r²SCAN predicts that NbPt (space group Pmma) has a formation energy of -0.69 eV per atom.